Computed values

r²SCAN+rVV10 gives lithium tetraiodogallate (LiGaI4) (P21/c, monoclinic) a mean electron mass of 1.50 electron masses.